## amorphous In-Ga-Zn oxide (In:Ga:Zn = 4:1:1), O atom (bonded to 4 In; 3.32 Å from the defect) at an O vacancy holding two H (charge 0; as two H on metals; the missing O was bonded to 4 In; nearest metals In at 2.2 Å, In at 2.2 Å, In at 2.2 Å, In at 2.3 Å and In at 3.7 Å)
LAK on r2SCAN geometries results
remark: such values missed their lab check; a learned potential made the glass; includes a lasting rearrangement of the glass; the sign means little, as η is near 1
C_Q(¹⁷O): -1.70 MHz

## a-In–Ga–Zn–O with cation ratio In:Ga:Zn = 5:1:3, O atom (bonded to 3 In and 1 Zn; 3.32 Å from the defect) at an O vacancy holding one H (charge -1; as H on metal; the missing O was bonded to 2 In, 1 Ga and 1 Zn; nearest metals In at 1.8 Å, In at 1.9 Å, In at 2.7 Å, In at 3.3 Å and Ga at 3.6 Å)
HSE06 on r2SCAN geometries results
remark: such values missed their lab check; a learned potential made the glass; it may ionize in a larger cell; metals trap two of the electrons, and in HSE06 such forms are almost never as stable as charge +1
C_Q(¹⁷O): -1.96 MHz

## amorphous oxide of Ga and Zn in the atomic ratio 1:5, O atom (bonded to 2 Ga and 1 Zn at 1.86 to 2.00 Å), pristine structure from quench run 1
LAK on r2SCAN geometries results
remark: such values missed their lab check; a learned potential made the glass
C_Q(¹⁷O): 3.87 MHz

## amorphous In-Ga-Zn oxide (In:Ga:Zn = 1:2:1), O atom (bonded to 2 In and 2 Ga; 2.53 Å from the defect) at interstitial H (charge -1; as H on metal; nearest metals Zn at 1.6 Å, Ga at 1.8 Å, In at 3.1 Å, Ga at 3.2 Å and Ga at 3.2 Å)
r²SCAN results
remark: such values missed their lab check; a learned potential made the glass; usually not the lowest form at this charge
C_Q(¹⁷O): 3.72 MHz
ηQ: 0.78

## reduced-density amorphous InGaZnO4 (ρ = 4.75 g cm⁻³), O atom (bonded to 2 Ga and 1 Zn; 2.64 Å from the defect) at interstitial H (charge -1; as H on metal; nearest metals Zn at 1.7 Å, In at 2.2 Å, In at 2.2 Å, Ga at 2.9 Å and In at 3.3 Å)
HSE06 on r2SCAN geometries results
remark: such values missed their lab check; a learned potential made the glass; usually not the lowest form at this charge; includes a lasting rearrangement of the glass
C_Q(¹⁷O): 5.25 MHz

## a-In–Ga–Zn–O with cation ratio In:Ga:Zn = 2:1:1, O atom (bonded to 2 Ga and 1 Zn; 3.64 Å from the defect) at an O vacancy (charge +2; the missing O was bonded to 2 In and 1 Zn; nearest metals In at 2.5 Å, In at 2.5 Å, Zn at 2.6 Å, Ga at 2.7 Å and Ga at 3.4 Å)
LAK on r2SCAN geometries results
remark: such values missed their lab check; a learned potential made the glass
C_Q(¹⁷O): 4.48 MHz

## amorphous oxide of In and Zn in the atomic ratio 1:1, O atom (bonded to 4 In; 3.84 Å from the defect) at an O vacancy holding one H (charge +1; as H on metal; the missing O was bonded to 4 In; nearest metals In at 2.1 Å, In at 2.2 Å, In at 2.8 Å, Zn at 3.2 Å and In at 3.2 Å)
HSE06 on r2SCAN geometries results
remark: such values missed their lab check; a learned potential made the glass; includes a lasting rearrangement of the glass
C_Q(¹⁷O): 2.91 MHz

## amorphous oxide of In and Zn in the atomic ratio 1:2, O atom (bonded to 1 In and 3 Zn; 3.05 Å from the defect) at an O vacancy holding one H (charge +1; as H on metal; the missing O was bonded to 1 In and 3 Zn; nearest metals Zn at 1.6 Å, Zn at 2.3 Å, In at 2.3 Å, Zn at 2.9 Å and Zn at 3.6 Å)
HSE06 on r2SCAN geometries results
remark: such values missed their lab check; a learned potential made the glass; includes a lasting rearrangement of the glass
C_Q(¹⁷O): -2.31 MHz

## a-In–Ga–Zn–O with cation ratio In:Ga:Zn = 2:1:2, O atom (bonded to 2 In and 1 Ga at 1.82 to 2.11 Å), pristine structure from quench run 4
HSE06 on r2SCAN geometries results
remark: such values missed their lab check; a learned potential made the glass
C_Q(¹⁷O): 5.04 MHz

## a-In–Ga–Zn–O with cation ratio In:Ga:Zn = 3:1:1, O atom (bonded to 4 In; 2.63 Å from the defect) at interstitial H (charge +1; as a hydroxyl; nearest metals Ga at 2.5 Å, Zn at 2.6 Å, In at 2.7 Å, In at 2.9 Å and In at 3.1 Å)
HSE06 on r2SCAN geometries results
remark: such values missed their lab check; a learned potential made the glass
C_Q(¹⁷O): 2.02 MHz

## amorphous oxide of In and Zn in the atomic ratio 1:3, O atom (bonded to 4 Zn; 3.99 Å from the defect) at interstitial H (charge +1; as a hydroxyl; nearest metals Zn at 2.3 Å, Zn at 2.3 Å, Zn at 2.5 Å, Zn at 2.5 Å and In at 2.6 Å)
HSE06 on r2SCAN geometries results
remark: such values missed their lab check; a learned potential made the glass
C_Q(¹⁷O): 3.28 MHz

## a-In–Ga–Zn–O with cation ratio In:Ga:Zn = 3:1:2, O atom (bonded to 3 In and 1 Zn at 2.07 to 2.25 Å), pristine structure from quench run 5
LAK on r2SCAN geometries results
remark: such values missed their lab check; a learned potential made the glass
C_Q(¹⁷O): -1.65 MHz

## a-In–Ga–Zn–O with cation ratio In:Ga:Zn = 1:1:2, O atom (bonded to 1 In, 1 Ga and 1 Zn; 2.90 Å from the defect) at an O vacancy (charge 0; the missing O was bonded to 1 In and 2 Ga; nearest metals Ga at 1.5 Å, Ga at 1.6 Å, In at 2.3 Å, Zn at 3.1 Å and Ga at 3.4 Å)
r²SCAN results
remark: such values missed their lab check; a learned potential made the glass
C_Q(¹⁷O): 4.99 MHz
ηQ: 0.83

## amorphous In-Ga-Zn oxide (In:Ga:Zn = 2:2:1), O atom (bonded to 2 In, 1 Ga and 1 Zn at 1.98 to 2.22 Å), defect-free, quenched sample 6
LAK on r2SCAN geometries results
remark: such values missed their lab check; a learned potential made the glass
C_Q(¹⁷O): -2.41 MHz

## amorphous In-Ga-Zn oxide (In:Ga:Zn = 1:3:6), O atom (bonded to 1 Ga and 2 Zn at 1.79 to 1.97 Å) (the higher in coupling of 2 such), defect-free, quenched sample 2
r2SCAN with semicore states results
remark: such values missed their lab check; a learned potential made the glass
C_Q(¹⁷O): 4.69 MHz

## amorphous oxide of In and Zn in the atomic ratio 1:5, O atom (bonded to 4 Zn at 1.96 to 2.08 Å), pristine structure from quench run 2
r2SCAN with semicore states results
remark: such values missed their lab check; a learned potential made the glass; the sign means little, as η is near 1
C_Q(¹⁷O): 2.15 MHz

## amorphous oxide of In and Ga in the atomic ratio 1:5, O atom (bonded to 1 In and 2 Ga; 3.28 Å from the defect) at an O vacancy (charge 0; the missing O was bonded to 3 Ga; nearest metals Ga at 1.4 Å, Ga at 1.5 Å, Ga at 2.3 Å, Ga at 2.7 Å and Ga at 3.4 Å)
r²SCAN results
remark: such values missed their lab check; a learned potential made the glass; includes a lasting rearrangement of the glass
C_Q(¹⁷O): 5.26 MHz
ηQ: 0.22

## amorphous In-Ga-Zn oxide (In:Ga:Zn = 3:2:1), O atom (bonded to 3 In and 1 Ga; 2.40 Å from the defect) at interstitial H (charge -1; as H on metal; nearest metals Ga at 1.8 Å, In at 2.0 Å, Zn at 2.4 Å, In at 2.5 Å and Ga at 2.8 Å)
LAK on r2SCAN geometries results
remark: such values missed their lab check; a learned potential made the glass; usually not the lowest form at this charge; includes a lasting rearrangement of the glass
C_Q(¹⁷O): 2.03 MHz

## a-In–Ga–Zn–O with cation ratio In:Ga:Zn = 4:2:3, O atom (bonded to 1 In, 2 Ga and 1 Zn; 2.37 Å from the defect) at interstitial H (charge -1; as a hydroxyl; nearest metals Ga at 2.4 Å, Zn at 2.5 Å, Ga at 2.8 Å, Ga at 2.9 Å and In at 3.0 Å)
r²SCAN results
remark: such values missed their lab check; a learned potential made the glass; it may ionize in a larger cell; metals trap two of the electrons, and in HSE06 such forms are almost never as stable as charge +1; includes a lasting rearrangement of the glass
C_Q(¹⁷O): -3.46 MHz
ηQ: 0.81

## a-In–Ga–Zn–O with cation ratio In:Ga:Zn = 1:3:2, O atom (bonded to 3 Ga; 3.23 Å from the defect) at interstitial H (charge -1; as a hydroxyl; nearest metals Zn at 2.4 Å, Zn at 2.5 Å, Zn at 2.8 Å, In at 2.9 Å and Ga at 2.9 Å)
r²SCAN results
remark: such values missed their lab check; a learned potential made the glass; metals trap two of the electrons, and in HSE06 such forms are almost never as stable as charge +1
C_Q(¹⁷O): 5.77 MHz
ηQ: 0.08

## amorphous oxide of In and Ga in the atomic ratio 1:2, O atom (bonded to 2 In and 1 Ga; 2.90 Å from the defect) at an O vacancy (charge 0; the missing O was bonded to 4 In; nearest metals In at 1.9 Å, In at 2.1 Å, In at 2.2 Å, Ga at 3.3 Å and In at 3.6 Å)
r²SCAN results
remark: such values missed their lab check; a learned potential made the glass
C_Q(¹⁷O): 5.02 MHz
ηQ: 0.30

## a-In–Ga–Zn–O with cation ratio In:Ga:Zn = 5:1:6, O atom (bonded to 2 In and 2 Zn; 3.64 Å from the defect) at interstitial H (charge +1; as a hydroxyl; nearest metals Zn at 2.4 Å, Zn at 2.5 Å, In at 2.5 Å, Zn at 2.5 Å and Ga at 2.6 Å)
r²SCAN results
remark: such values missed their lab check; a learned potential made the glass
C_Q(¹⁷O): 2.73 MHz
ηQ: 0.60

## amorphous oxide of In and Ga in the atomic ratio 3:1, O atom (bonded to 2 In and 1 Ga; 3.00 Å from the defect) at an O vacancy holding one H (charge -1; as H on metal; the missing O was bonded to 1 In and 2 Ga; nearest metals Ga at 1.8 Å, In at 2.0 Å, Ga at 2.7 Å, Ga at 3.0 Å and Ga at 3.5 Å)
LAK on r2SCAN geometries results
remark: such values missed their lab check; a learned potential made the glass; it may ionize in a larger cell; metals trap two of the electrons, and in HSE06 such forms are almost never as stable as charge +1; the sign means little, as η is near 1
C_Q(¹⁷O): 2.83 MHz

## a-In–Ga–Zn–O with cation ratio In:Ga:Zn = 2:3:1, O atom (bonded to 2 In and 1 Ga at 1.82 to 2.10 Å), pristine structure from quench run 1
LAK on r2SCAN geometries results
remark: such values missed their lab check; a learned potential made the glass
C_Q(¹⁷O): 4.93 MHz